formula & space group & case & method & remark & result \\
\hline
tetragonal tantalum tungsten carbide Ta$_{4}$WC$_{5}$ & I4/mmm, No. 139 & (001) face, slab thickness = 11.0 Å & HSE & doubtful: it includes the strain energy of another functional's geometry & surface formation energy 1.73 J m-2 \\
monoclinic manganese rhodium selenide Mn$_{3}$Rh$_{2}$Se$_{8}$ & C2/m, No. 12 & Ir substitutional on Rh, substituted fraction x = 1/4 & MACE-MPA-0 (machine-learned potential) & not the ground state & ΔE$_{sub}$ 0.45 eV \\
tetragonal Hf-Zr-Sn compound HfZrSn & P4/nmm, No. 129 & (100) face, slab thickness = 10.2 Å & LDA & doubtful: it includes the strain energy of another functional's geometry & surface formation energy 2.06 J m-2 \\
orthorhombic LiH$_{2}$SeI & Pmma, No. 51 & Sb substitutional on Se, substituted fraction x = 1/8 & GGA-PBEsol & doubtful: the result may have an error that comes from the set-up or the analysis & maximum spin magnetic moment on a single atom 0.069 μ_B \\